Relaxed structures from a DFT study of Ge on Al's site at the Sb core of the 90° Shockley partial in AlSb (F-43m)

They can include metastable forms and reference structures, such as a clean host or a free molecule. Learned potentials proposed many of the starting structures, and made any amorphous part.

The defect in the dipole's cell (Al287GeSb288, net moment 1 μB), relaxed in r2SCAN:
576
Lattice="21.3824 -21.4636 0.0156 23.9224 21.4636 -0.0279 0 0 17.4789" pbc="T T T"
Sb 22.249 -18.338 0.024
Al 24.749 -17.437 0.022
Sb 17.066 -14.756 0.022
Sb 24.634 -14.761 0.014
Al 19.596 -13.856 0.021
Al 27.122 -13.825 0.005
Sb 11.96 -11.179 0.029
Sb 19.561 -11.174 0.015
Al 22.089 -10.282 0.01
Sb 22.125 -7.602 0.008
Al 32.108 -6.788 0.011
Al 9.374 -6.668 0.023
Al 17.095 -6.691 0.003
Al 24.649 -6.702 0.002
Sb 32.148 -4.128 0.009
Sb 39.456 -4.098 0.005
Sb 9.279 -3.99 0.025
Sb 24.78 -4.021 -0.002
Al 4.178 -3.118 0.021
Al 19.792 -3.126 -0.001
Sb 20.166 -0.465 -0.006
Sb 41.62 -0.455 -0.011
Al 39.08 0.39 -0.003
Al 1.243 0.455 0.035
Sb 23.029 3.127 -0.006
Sb 38.576 3.059 0.038
Sb 15.638 3.262 -0.008
Al 25.566 4.037 -0.007
Al 41.098 4.025 0.01
Al 18.13 4.081 0
Sb 33.329 6.648 0.033
Sb 18.204 6.737 0.003
Sb 25.69 6.713 -0.002
Al 20.704 7.617 -0.003
Al 28.227 7.6 0.004
Al 35.875 7.573 0.012
Sb 20.727 10.286 0.002
Sb 28.267 10.282 0.003
Al 15.716 11.111 0.02
Al 23.232 11.186 -0.004
Al 30.801 11.176 0.017
Sb 23.192 13.862 -0.005
Sb 30.773 13.862 0.002
Al 18.162 14.677 0.017
Al 25.703 14.761 -0.005
Sb 25.585 17.437 -0.012
Al 20.549 18.344 0.013
Al 34.641 -3.271 0.133
Sb 3.792 -0.452 0.101
Al 8.666 0.43 0.067
Al 33.305 3.943 0.076
Sb 15.682 13.773 0.052
Al 15.098 0.673 0.319
Sb 35.014 -0.688 0.528
Al 12.735 0.662 1.405
Sb 13.324 -3.892 2.022
Al 13.264 -6.597 2.121
Sb 37.778 -0.572 2.131
Sb 31.299 -0.497 2.129
Al 26.471 0.464 2.102
Sb 11.943 3.171 2.059
Al 7.072 4.078 2.144
Al 14.387 4.148 2.149
Al 9.481 7.636 2.12
Sb 18.491 -18.321 2.21
Al 21.004 -17.42 2.21
Sb 20.875 -14.747 2.202
Sb 28.371 -14.723 2.172
Al 15.756 -13.892 2.208
Al 23.388 -13.856 2.197
Sb 15.751 -11.188 2.196
Sb 23.344 -11.181 2.191
Sb 30.835 -11.173 2.163
Al 33.356 -10.352 2.178
Al 18.292 -10.28 2.201
Al 25.852 -10.279 2.19
Al 10.697 -10.233 2.216
Sb 33.347 -7.698 2.179
Sb 18.332 -7.591 2.205
Sb 25.877 -7.606 2.186
Sb 10.71 -7.52 2.205
Al 20.876 -6.703 2.194
Al 28.388 -6.725 2.177
Sb 5.495 -3.994 2.214
Sb 21.011 -4.021 2.198
Sb 28.485 -4.048 2.175
Al 30.991 -3.173 2.184
Ge 38.25 -3.19 2.21
Al 15.97 -3.068 2.161
Al 23.555 -3.111 2.18
Al 8.023 -3.041 2.249
Sb 23.909 -0.444 2.164
Al 19.043 0.444 2.214
Al 42.817 0.48 2.172
Sb 4.612 3.117 2.19
Sb 19.298 3.118 2.186
Sb 26.837 3.129 2.167
Al 37.187 3.882 2.213
Al 21.806 4.029 2.184
Al 29.417 3.997 2.173
Sb 37.136 6.605 2.192
Sb 21.927 6.706 2.184
Sb 29.507 6.687 2.181
Sb 14.453 6.791 2.182
Al 16.965 7.604 2.189
Al 24.441 7.614 2.183
Al 32.064 7.562 2.227
Sb 16.974 10.262 2.202
Sb 24.485 10.293 2.185
Sb 32.093 10.271 2.202
Al 19.47 11.153 2.188
Al 27.007 11.194 2.186
Sb 19.437 13.825 2.188
Sb 26.981 13.876 2.184
Al 21.931 14.738 2.183
Al 29.508 14.787 2.189
Sb 21.811 17.41 2.174
Al 24.301 18.334 2.172
Sb 23.949 21.004 2.18
Al 35.849 -6.85 2.278
Sb 16.55 -0.449 2.254
Al 5.113 0.462 2.26
Sb 34.538 3.018 2.303
Sb 35.794 -4.176 2.361
Sb 7.713 -0.368 2.417
Al 33.771 0.434 2.567
Sb 12.774 -0.406 3.936
Sb 14.507 -7.52 4.343
Sb 32.12 -4.25 4.329
Al 12.167 -3.002 4.267
Sb 27.576 -0.455 4.333
Al 39.078 0.434 4.279
Al 30.078 0.461 4.264
Sb 15.555 3.111 4.312
Al 10.741 4.117 4.269
Sb 10.724 6.774 4.293
Al 20.577 18.353 4.346
Sb 22.259 -18.333 4.394
Al 24.76 -17.432 4.392
Sb 17.075 -14.756 4.387
Sb 24.634 -14.761 4.381
Al 19.604 -13.858 4.385
Al 27.133 -13.864 4.372
Sb 11.961 -11.187 4.394
Sb 19.568 -11.179 4.38
Sb 27.081 -11.197 4.369
Al 22.094 -10.287 4.376
Al 29.585 -10.325 4.353
Al 14.488 -10.231 4.37
Sb 29.579 -7.669 4.359
Sb 22.13 -7.609 4.372
Al 32.099 -6.886 4.364
Al 17.071 -6.658 4.386
Al 24.648 -6.703 4.368
Al 9.455 -6.542 4.395
Sb 39.487 -4.087 4.399
Sb 17.169 -3.969 4.394
Sb 24.774 -4.027 4.363
Sb 9.484 -3.811 4.399
Al 4.15 -3.13 4.389
Al 19.759 -3.106 4.379
Al 27.294 -3.127 4.357
Sb 3.788 -0.459 4.384
Sb 41.625 -0.449 4.355
Al 15.274 0.423 4.412
Al 1.265 0.464 4.371
Al 22.705 0.459 4.384
Sb 23.043 3.127 4.365
Sb 30.664 3.092 4.386
Sb 38.583 3.089 4.372
Sb 8.246 3.256 4.362
Al 18.056 4.006 4.362
Al 25.58 4.036 4.354
Al 41.112 4.03 4.361
Sb 33.325 6.632 4.436
Sb 18.171 6.682 4.371
Sb 25.705 6.718 4.362
Al 13.217 7.64 4.363
Al 20.675 7.584 4.367
Al 28.242 7.616 4.361
Al 35.874 7.562 4.38
Sb 13.209 10.29 4.368
Sb 20.712 10.258 4.369
Sb 28.293 10.307 4.366
Al 15.726 11.107 4.392
Al 23.217 11.17 4.37
Al 30.83 11.225 4.376
Sb 15.706 13.761 4.433
Sb 23.181 13.846 4.369
Sb 30.84 13.931 4.368
Al 18.176 14.685 4.366
Al 25.691 14.749 4.366
Sb 25.565 17.423 4.361
Sb 20.15 -0.445 4.45
Al 33.295 3.922 4.489
Al 34.538 -3.27 4.578
Al 8.829 0.666 4.701
Sb 34.039 -0.658 5.076
Al 11.188 0.652 5.784
Sb 31.38 -0.661 6.292
Sb 11.916 3.167 6.436
Sb 30.833 -11.182 6.538
Al 28.38 -6.755 6.547
Al 13.259 -6.598 6.549
Sb 28.463 -4.09 6.539
Sb 21.022 -4.027 6.55
Sb 13.313 -3.89 6.541
Al 30.98 -3.29 6.508
Al 23.562 -3.117 6.549
Sb 37.951 -0.481 6.483
Al 26.44 0.486 6.534
Al 42.856 0.478 6.535
Sb 26.817 3.146 6.549
Al 14.409 4.036 6.51
Al 21.793 4.016 6.545
Al 29.38 4.036 6.543
Sb 14.439 6.706 6.528
Al 9.485 7.621 6.494
Al 24.438 7.601 6.547
Al 19.464 11.146 6.55
Sb 19.436 13.82 6.549
Sb 26.968 13.857 6.55
Al 29.492 14.76 6.547
Sb 21.799 17.42 6.544
Al 24.297 18.339 6.546
Sb 18.475 -18.327 6.581
Al 20.994 -17.427 6.581
Sb 20.869 -14.752 6.574
Sb 28.366 -14.718 6.573
Al 23.385 -13.863 6.569
Al 15.802 -13.84 6.569
Sb 15.772 -11.152 6.551
Sb 23.338 -11.187 6.564
Al 18.311 -10.268 6.562
Al 25.847 -10.289 6.552
Al 33.341 -10.33 6.569
Al 10.698 -10.236 6.577
Sb 33.334 -7.678 6.574
Sb 18.348 -7.589 6.554
Sb 25.867 -7.619 6.553
Sb 10.708 -7.524 6.575
Al 35.838 -6.845 6.629
Al 20.888 -6.703 6.556
Sb 5.468 -4.029 6.565
Al 38.21 -3.153 6.575
Al 7.983 -3.065 6.565
Al 15.926 -3.036 6.602
Sb 23.922 -0.452 6.56
Al 4.898 0.45 6.614
Al 18.83 0.451 6.62
Sb 4.604 3.127 6.567
Sb 19.272 3.11 6.552
Al 37.295 4.011 6.581
Al 7.074 4.085 6.575
Sb 21.92 6.697 6.551
Sb 29.493 6.716 6.556
Sb 37.198 6.698 6.562
Al 16.943 7.579 6.555
Al 32.046 7.595 6.59
Sb 16.966 10.243 6.575
Sb 24.479 10.28 6.552
Sb 32.086 10.294 6.567
Al 27.002 11.177 6.551
Al 21.927 14.745 6.552
Sb 24.01 21.018 6.552
Sb 35.811 -4.192 6.691
Sb 7.384 -0.445 6.659
Sb 34.749 3.09 6.683
Sb 16.22 -0.365 6.771
Al 35.5 0.507 6.97
Sb 11.154 -0.432 8.298
Al 11.796 -3.03 8.629
Sb 27.753 -0.45 8.647
Al 39.161 0.448 8.643
Al 30.343 0.458 8.582
Al 10.752 4.1 8.633
Al 27.127 -13.818 8.745
Sb 27.093 -11.153 8.74
Al 14.499 -10.261 8.741
Al 22.093 -10.278 8.748
Al 29.605 -10.284 8.723
Sb 14.54 -7.568 8.711
Sb 22.128 -7.598 8.747
Sb 29.623 -7.616 8.733
Al 17.095 -6.69 8.743
Al 24.652 -6.699 8.739
Sb 32.196 -4.076 8.743
Sb 39.48 -4.121 8.72
Sb 17.225 -4.014 8.736
Sb 24.786 -4.019 8.734
Al 19.791 -3.125 8.739
Al 27.314 -3.113 8.718
Sb 20.163 -0.464 8.736
Sb 41.669 -0.462 8.717
Al 22.686 0.464 8.722
Sb 8.309 3.119 8.728
Sb 23.027 3.13 8.736
Sb 30.698 3.115 8.698
Sb 15.638 3.262 8.731
Al 25.564 4.041 8.733
Al 41.118 4.044 8.748
Al 18.129 4.082 8.739
Sb 18.204 6.738 8.742
Sb 25.688 6.717 8.739
Sb 10.716 6.754 8.676
Al 13.222 7.598 8.712
Al 20.702 7.624 8.736
Al 28.225 7.602 8.744
Al 35.875 7.578 8.744
Sb 13.214 10.25 8.719
Sb 20.723 10.294 8.742
Sb 28.266 10.284 8.744
Al 23.23 11.188 8.737
Sb 23.188 13.863 8.74
Sb 30.771 13.863 8.742
Al 18.18 14.68 8.732
Al 25.701 14.761 8.737
Sb 25.58 17.435 8.733
Al 20.551 18.323 8.734
Sb 22.254 -18.336 8.769
Al 24.753 -17.433 8.765
Sb 24.639 -14.756 8.754
Sb 17.074 -14.741 8.761
Al 19.604 -13.848 8.76
Sb 11.96 -11.175 8.766
Sb 19.566 -11.167 8.754
Al 32.133 -6.753 8.752
Al 9.373 -6.668 8.763
Sb 9.278 -3.989 8.766
Al 4.175 -3.121 8.764
Al 8.665 0.43 8.808
Al 1.266 0.46 8.802
Sb 38.594 3.09 8.765
Al 33.307 3.951 8.81
Sb 33.328 6.655 8.768
Al 15.717 11.117 8.759
Al 30.8 11.178 8.755
Sb 15.693 13.777 8.8
Al 34.714 -3.272 8.927
Sb 3.806 -0.453 8.855
Al 15.098 0.673 9.058
Sb 35.259 -0.663 9.425
Al 12.735 0.661 10.143
Sb 37.879 -0.655 10.702
Sb 13.324 -3.891 10.762
Sb 31.321 -0.497 10.835
Al 26.471 0.466 10.84
Sb 11.943 3.17 10.798
Sb 20.875 -14.746 10.942
Sb 28.368 -14.726 10.912
Al 15.757 -13.886 10.945
Al 23.389 -13.855 10.936
Sb 15.751 -11.183 10.935
Sb 23.345 -11.18 10.93
Sb 30.828 -11.182 10.903
Al 33.346 -10.364 10.915
Al 18.293 -10.278 10.94
Al 25.853 -10.277 10.928
Sb 33.334 -7.717 10.917
Sb 18.333 -7.589 10.943
Sb 25.881 -7.604 10.923
Sb 10.71 -7.52 10.944
Al 20.877 -6.701 10.933
Al 28.392 -6.721 10.913
Al 13.264 -6.596 10.861
Sb 21.013 -4.02 10.936
Sb 28.491 -4.044 10.907
Al 38.256 -3.295 10.933
Al 30.999 -3.174 10.92
Al 15.97 -3.067 10.901
Al 23.557 -3.111 10.916
Sb 23.91 -0.443 10.902
Al 42.8 0.479 10.924
Sb 4.611 3.115 10.933
Sb 19.298 3.12 10.926
Sb 26.837 3.13 10.904
Al 37.183 3.897 10.94
Al 21.804 4.035 10.925
Al 29.417 3.998 10.911
Al 7.071 4.076 10.885
Al 14.388 4.148 10.888
Sb 37.135 6.616 10.925
Sb 21.924 6.712 10.925
Sb 29.507 6.688 10.92
Sb 14.454 6.79 10.92
Al 9.477 7.63 10.859
Al 16.965 7.606 10.927
Al 24.44 7.617 10.925
Sb 16.974 10.262 10.94
Sb 24.481 10.296 10.927
Sb 32.092 10.275 10.939
Al 19.467 11.167 10.93
Al 27.004 11.195 10.928
Sb 19.425 13.837 10.934
Sb 26.978 13.877 10.927
Al 21.919 14.744 10.926
Al 29.505 14.786 10.931
Sb 21.796 17.417 10.922
Al 24.288 18.332 10.918
Sb 23.936 21.003 10.931
Sb 18.491 -18.319 10.952
Al 21.005 -17.418 10.952
Al 10.698 -10.233 10.956
Al 35.827 -6.865 11.023
Sb 5.491 -3.996 10.958
Al 8.021 -3.042 10.991
Sb 16.55 -0.448 10.995
Al 19.043 0.446 10.956
Al 5.119 0.461 11.012
Sb 34.532 3.042 11.043
Al 32.062 7.569 10.962
Sb 35.797 -4.216 11.132
Sb 7.716 -0.368 11.162
Al 33.775 0.459 11.321
Sb 12.775 -0.405 12.676
Al 12.167 -3.002 13.007
Sb 41.488 -0.458 13.043
Al 30.102 0.452 12.991
Al 38.902 0.455 13.022
Al 10.742 4.115 13.008
Sb 10.723 6.771 13.031
Sb 22.256 -18.335 13.136
Al 24.758 -17.433 13.133
Sb 17.068 -14.756 13.125
Sb 24.63 -14.763 13.122
Al 19.599 -13.86 13.124
Al 27.13 -13.868 13.112
Sb 11.962 -11.187 13.134
Sb 19.566 -11.18 13.119
Sb 27.075 -11.201 13.109
Al 22.092 -10.288 13.115
Al 29.579 -10.33 13.093
Al 14.489 -10.23 13.11
Sb 29.569 -7.676 13.098
Sb 22.13 -7.61 13.111
Sb 14.508 -7.519 13.083
Al 32.088 -6.896 13.099
Al 17.072 -6.657 13.126
Al 24.649 -6.703 13.105
Al 9.456 -6.544 13.135
Sb 32.084 -4.261 13.08
Sb 17.171 -3.969 13.134
Sb 24.776 -4.027 13.098
Sb 9.485 -3.813 13.138
Al 4.143 -3.131 13.132
Al 19.761 -3.106 13.118
Al 27.296 -3.126 13.09
Sb 3.777 -0.461 13.128
Sb 27.592 -0.454 13.063
Al 1.25 0.461 13.118
Al 22.708 0.459 13.124
Sb 15.555 3.112 13.052
Sb 23.044 3.128 13.103
Sb 30.664 3.09 13.122
Sb 38.561 3.115 13.111
Sb 8.247 3.255 13.101
Al 18.056 4.008 13.102
Al 25.582 4.035 13.093
Al 41.105 4.03 13.099
Sb 18.17 6.683 13.111
Sb 25.705 6.717 13.101
Al 13.216 7.637 13.101
Al 20.673 7.592 13.11
Al 28.243 7.614 13.102
Al 35.875 7.563 13.121
Sb 13.207 10.285 13.105
Sb 20.706 10.269 13.114
Sb 28.293 10.306 13.105
Al 15.725 11.102 13.132
Al 23.213 11.174 13.112
Al 30.831 11.224 13.116
Sb 23.173 13.851 13.112
Sb 30.841 13.93 13.108
Al 18.173 14.703 13.128
Al 25.684 14.75 13.109
Sb 25.554 17.424 13.107
Al 20.537 18.341 13.099
Sb 39.469 -4.09 13.167
Sb 20.153 -0.444 13.19
Al 15.274 0.424 13.152
Al 33.285 3.943 13.228
Sb 33.321 6.647 13.173
Sb 15.708 13.75 13.169
Al 34.505 -3.305 13.295
Al 8.833 0.666 13.443
Sb 34 -0.683 13.771
Al 11.191 0.653 14.526
Sb 31.372 -0.674 15.038
Al 42.757 0.46 15.244
Sb 11.917 3.167 15.176
Al 14.409 4.037 15.25
Al 9.483 7.617 15.232
Sb 18.459 -18.334 15.317
Al 20.982 -17.435 15.318
Sb 20.861 -14.759 15.313
Sb 28.364 -14.721 15.312
Al 23.378 -13.869 15.308
Al 15.798 -13.844 15.311
Sb 15.771 -11.155 15.291
Sb 23.332 -11.192 15.303
Sb 30.828 -11.188 15.276
Al 18.309 -10.27 15.302
Al 25.84 -10.294 15.291
Al 33.336 -10.339 15.304
Al 10.699 -10.239 15.318
Sb 33.322 -7.69 15.311
Sb 18.349 -7.59 15.294
Sb 25.859 -7.624 15.293
Sb 10.71 -7.526 15.315
Al 28.371 -6.76 15.285
Al 20.889 -6.704 15.295
Al 13.26 -6.598 15.289
Sb 28.441 -4.095 15.282
Sb 5.469 -4.03 15.302
Sb 21.024 -4.028 15.288
Sb 13.315 -3.89 15.281
Al 30.955 -3.303 15.257
Al 7.984 -3.066 15.303
Al 23.566 -3.117 15.287
Al 38.17 -3.147 15.311
Al 15.928 -3.036 15.341
Sb 23.932 -0.453 15.297
Sb 37.87 -0.478 15.264
Al 26.454 0.481 15.271
Sb 4.605 3.125 15.305
Sb 19.272 3.11 15.291
Sb 26.82 3.143 15.288
Al 21.794 4.015 15.284
Al 29.383 4.03 15.284
Al 37.276 4.004 15.335
Al 7.074 4.083 15.313
Sb 14.439 6.706 15.269
Sb 21.921 6.696 15.289
Sb 29.495 6.712 15.295
Sb 37.194 6.693 15.306
Al 16.943 7.577 15.296
Al 24.439 7.6 15.286
Al 32.046 7.595 15.334
Sb 16.966 10.241 15.316
Sb 24.48 10.279 15.29
Sb 32.087 10.293 15.308
Al 19.46 11.152 15.302
Al 27.003 11.176 15.29
Sb 19.427 13.828 15.307
Sb 26.969 13.856 15.287
Al 21.918 14.752 15.296
Al 29.493 14.759 15.287
Sb 21.783 17.43 15.293
Al 24.283 18.343 15.292
Sb 23.942 21.018 15.273
Al 35.826 -6.857 15.354
Sb 35.782 -4.21 15.417
Sb 7.385 -0.446 15.398
Al 4.899 0.449 15.35
Al 18.831 0.451 15.359
Sb 34.728 3.1 15.409
Sb 16.221 -0.364 15.51
Al 35.391 0.502 15.675
Sb 11.155 -0.433 17.038
Al 30.353 0.451 17.335
Al 11.797 -3.031 17.368
Sb 27.758 -0.453 17.391
Sb 30.698 3.109 17.441
Al 10.753 4.101 17.373
Sb 10.715 6.755 17.416
Sb 27.084 -11.164 17.48
Al 14.499 -10.263 17.482
Al 29.595 -10.3 17.462
Sb 14.54 -7.57 17.451
Sb 29.601 -7.637 17.473
Sb 17.227 -4.015 17.475
Al 27.307 -3.114 17.465
Al 22.691 0.461 17.458
Sb 8.309 3.119 17.466
Al 13.221 7.598 17.452
Sb 13.212 10.251 17.458
